r2SCAN+rVV10 predicts that yttrium-doped wurtzite ZnO (8.33% of the cation sites) with 4.17% compensating cation vacancies (stress-free, Zn42Y4O48 SQS supercell, one configuration) has a mean bond length around Y of 2.210 angstrom and a mean bond length around O of 1.980 angstrom.